WMo3S3Se5 (P3m1), biaxially strained by +3% in the (0001) plane
functional: PBE+D3(BJ)
volume: 20 Å³ per atom

Co2Cu3 (R-3m), biaxially strained by -0.5% in the (0001) plane
functional: PBE
strain normal to the (0001) plane: 0.305 %